First-principles data

compound & space group & method & result \\
\hline
YGaTeO$_6$ & P-31c & r²SCAN & 298 K rms displacement ⟨u_c²⟩^(1/2) of yttrium atoms 0.060 Å; rms displacement of Y perpendicular to c at 298 K 0.072 Å; 298 K rms displacement ⟨u_c²⟩^(1/2) of gallium atoms 0.077 Å; rms displacement of Ga perpendicular to c at 298 K 0.059 Å; 298 K rms displacement ⟨u_c²⟩^(1/2) of tellurium atoms 0.060 Å; rms displacement of Te perpendicular to c at 298 K 0.052 Å \\
LiNiPO$_4$ (lithium nickel phosphate) & Cmcm & r2SCAN+U & rms displacement of Li along the a axis at 298 K 0.155 Å; RMS atomic displacement (Li, b axis, 298 K) 0.103 Å; 298 K rms displacement ⟨u_c²⟩^(1/2) of lithium atoms 0.095 Å; rms displacement of Ni along the a axis at 298 K 0.073 Å; RMS atomic displacement (Ni, b axis, 298 K) 0.064 Å; 298 K rms displacement ⟨u_c²⟩^(1/2) of nickel atoms 0.066 Å \\
La$_2$MgS$_4$ & Pnma & r2SCAN+rVV10 & rms displacement of S along the a axis at 298 K 0.116 Å; RMS atomic displacement (S, b axis, 298 K) 0.117 Å; 298 K rms displacement ⟨u_c²⟩^(1/2) of sulfur atoms 0.111 Å \\
LiBeBO$_3$ & P-1 & r²SCAN & rms displacement of B along the a axis at 298 K 0.066 Å; RMS atomic displacement (B, b axis, 298 K) 0.065 Å; 298 K rms displacement ⟨u_c²⟩^(1/2) of boron atoms 0.081 Å; rms displacement of O along the a axis at 298 K 0.072 Å; RMS atomic displacement (O, b axis, 298 K) 0.071 Å; 298 K rms displacement ⟨u_c²⟩^(1/2) of oxygen atoms 0.102 Å \\
LiSi2N3 & Cmc21 & r²SCAN & rms displacement of N along the a axis at 298 K 0.062 Å; RMS atomic displacement (N, b axis, 298 K) 0.061 Å; 298 K rms displacement ⟨u_c²⟩^(1/2) of nitrogen atoms 0.062 Å \\
Sr$_3$BiRhO$_6$ & R-3c & r²SCAN & 298 K rms displacement ⟨u_c²⟩^(1/2) of oxygen atoms 0.086 Å; rms displacement of O perpendicular to c at 298 K 0.087 Å \\
K2Cu3P4O12F4 & P21/c & r²SCAN & rms displacement of K along the a axis at 298 K 0.124 Å; RMS atomic displacement (K, b axis, 298 K) 0.141 Å; 298 K rms displacement ⟨u_c²⟩^(1/2) of potassium atoms 0.148 Å; rms displacement of Cu along the a axis at 298 K 0.108 Å; RMS atomic displacement (Cu, b axis, 298 K) 0.106 Å; 298 K rms displacement ⟨u_c²⟩^(1/2) of copper atoms 0.123 Å \\
Ag6CoF12 & P-1 & r2SCAN+U & rms displacement of F along the a axis at 298 K 0.162 Å; RMS atomic displacement (F, b axis, 298 K) 0.162 Å; 298 K rms displacement ⟨u_c²⟩^(1/2) of fluorine atoms 0.165 Å \\
BiNi$_2$InO$_6$ & R3 & r2SCAN+U & 298 K rms displacement ⟨u_c²⟩^(1/2) of bismuth atoms 0.060 Å; rms displacement of Bi perpendicular to c at 298 K 0.056 Å; 298 K rms displacement ⟨u_c²⟩^(1/2) of nickel atoms 0.069 Å; rms displacement of Ni perpendicular to c at 298 K 0.064 Å; 298 K rms displacement ⟨u_c²⟩^(1/2) of indium atoms 0.069 Å; rms displacement of In perpendicular to c at 298 K 0.062 Å \\
PrMgPt & P-62m & r²SCAN & 298 K rms displacement ⟨u_c²⟩^(1/2) of praseodymium atoms 0.097 Å; rms displacement of Pr perpendicular to c at 298 K 0.098 Å; 298 K rms displacement ⟨u_c²⟩^(1/2) of magnesium atoms 0.104 Å; rms displacement of Mg perpendicular to c at 298 K 0.105 Å; 298 K rms displacement ⟨u_c²⟩^(1/2) of platinum atoms 0.093 Å; rms displacement of Pt perpendicular to c at 298 K 0.106 Å \\
Sc$_2$V$_3$O$_8$ & P-1 & r2SCAN+U & rms displacement of O along the a axis at 298 K 0.072 Å; RMS atomic displacement (O, b axis, 298 K) 0.077 Å; 298 K rms displacement ⟨u_c²⟩^(1/2) of oxygen atoms 0.071 Å \\
CrVAsO$_6$ & P4$_2$nm & r2SCAN+U & 298 K rms displacement ⟨u_c²⟩^(1/2) of chromium atoms 0.048 Å; rms displacement of Cr perpendicular to c at 298 K 0.051 Å; 298 K rms displacement ⟨u_c²⟩^(1/2) of vanadium atoms 0.049 Å; rms displacement of V perpendicular to c at 298 K 0.056 Å; 298 K rms displacement ⟨u_c²⟩^(1/2) of arsenic atoms 0.047 Å; rms displacement of As perpendicular to c at 298 K 0.050 Å \\
Cu$_7$Ag & P4/mmm & r²SCAN & 298 K rms displacement ⟨u_c²⟩^(1/2) of copper atoms 0.087 Å; rms displacement of Cu perpendicular to c at 298 K 0.087 Å; 298 K rms displacement ⟨u_c²⟩^(1/2) of silver atoms 0.106 Å; rms displacement of Ag perpendicular to c at 298 K 0.078 Å \\
Ag2GaAlSe4 & I-4 & r2SCAN+rVV10 & 298 K rms displacement ⟨u_c²⟩^(1/2) of selenium atoms 0.141 Å; rms displacement of Se perpendicular to c at 298 K 0.122 Å \\
MgIn6WO12 & P-1 & r2SCAN+U & rms displacement of Mg along the a axis at 298 K 0.070 Å; RMS atomic displacement (Mg, b axis, 298 K) 0.073 Å; 298 K rms displacement ⟨u_c²⟩^(1/2) of magnesium atoms 0.072 Å; rms displacement of In along the a axis at 298 K 0.066 Å; RMS atomic displacement (In, b axis, 298 K) 0.066 Å; 298 K rms displacement ⟨u_c²⟩^(1/2) of indium atoms 0.065 Å \\
MnZr2TaO8 & C2/m & r2SCAN+U & rms displacement of Mn along the a axis at 298 K 0.077 Å; RMS atomic displacement (Mn, b axis, 298 K) 0.060 Å; 298 K rms displacement ⟨u_c²⟩^(1/2) of manganese atoms 0.069 Å; rms displacement of Zr along the a axis at 298 K 0.069 Å; RMS atomic displacement (Zr, b axis, 298 K) 0.084 Å; 298 K rms displacement ⟨u_c²⟩^(1/2) of zirconium atoms 0.053 Å \\
Sr5Sb3 & P63/mcm & r2SCAN+rVV10 & 298 K rms displacement ⟨u_c²⟩^(1/2) of strontium atoms 0.163 Å; rms displacement of Sr perpendicular to c at 298 K 0.111 Å; 298 K rms displacement ⟨u_c²⟩^(1/2) of antimony atoms 0.130 Å; rms displacement of Sb perpendicular to c at 298 K 0.092 Å \\
PbSeO$_4$ (lead(II) selenate) & P2$_1$/c & r²SCAN & rms displacement of Pb along the a axis at 298 K 0.115 Å; RMS atomic displacement (Pb, b axis, 298 K) 0.114 Å; 298 K rms displacement ⟨u_c²⟩^(1/2) of lead atoms 0.120 Å; rms displacement of Se along the a axis at 298 K 0.093 Å; RMS atomic displacement (Se, b axis, 298 K) 0.092 Å; 298 K rms displacement ⟨u_c²⟩^(1/2) of selenium atoms 0.092 Å \\
Ba$_4$Ga$_4$SnSe$_{12}$ & P-42$_1$c & r2SCAN+rVV10 & 298 K rms displacement ⟨u_c²⟩^(1/2) of selenium atoms 0.109 Å; rms displacement of Se perpendicular to c at 298 K 0.124 Å \\
CaZn2(O2)(PO4)2 & C2/c & r²SCAN & rms displacement of P along the a axis at 298 K 0.090 Å; RMS atomic displacement (P, b axis, 298 K) 0.099 Å; 298 K rms displacement ⟨u_c²⟩^(1/2) of phosphorus atoms 0.091 Å; rms displacement of O along the a axis at 298 K 0.145 Å; RMS atomic displacement (O, b axis, 298 K) 0.157 Å; 298 K rms displacement ⟨u_c²⟩^(1/2) of oxygen atoms 0.170 Å \\
Ag2InBS4 & I-4 & r²SCAN & 298 K rms displacement ⟨u_c²⟩^(1/2) of silver atoms 0.167 Å; rms displacement of Ag perpendicular to c at 298 K 0.168 Å; 298 K rms displacement ⟨u_c²⟩^(1/2) of indium atoms 0.111 Å; rms displacement of In perpendicular to c at 298 K 0.112 Å; 298 K rms displacement ⟨u_c²⟩^(1/2) of boron atoms 0.102 Å; rms displacement of B perpendicular to c at 298 K 0.100 Å \\
MnTi$_2$O$_5$ & C2/c & r2SCAN+U & rms displacement of Mn along the a axis at 298 K 0.091 Å; RMS atomic displacement (Mn, b axis, 298 K) 0.067 Å; 298 K rms displacement ⟨u_c²⟩^(1/2) of manganese atoms 0.084 Å; rms displacement of Ti along the a axis at 298 K 0.064 Å; RMS atomic displacement (Ti, b axis, 298 K) 0.068 Å; 298 K rms displacement ⟨u_c²⟩^(1/2) of titanium atoms 0.068 Å \\
Ba$_2$YInTe$_5$ & Cmc2$_1$ & r2SCAN+rVV10 & rms displacement of In along the a axis at 298 K 0.118 Å; RMS atomic displacement (In, b axis, 298 K) 0.137 Å; 298 K rms displacement ⟨u_c²⟩^(1/2) of indium atoms 0.126 Å; rms displacement of Te along the a axis at 298 K 0.111 Å; RMS atomic displacement (Te, b axis, 298 K) 0.118 Å; 298 K rms displacement ⟨u_c²⟩^(1/2) of tellurium atoms 0.119 Å \\
Ga$_4$CO$_4$ & Cmc2$_1$ & r²SCAN & rms displacement of O along the a axis at 298 K 0.078 Å; RMS atomic displacement (O, b axis, 298 K) 0.096 Å; 298 K rms displacement ⟨u_c²⟩^(1/2) of oxygen atoms 0.091 Å \\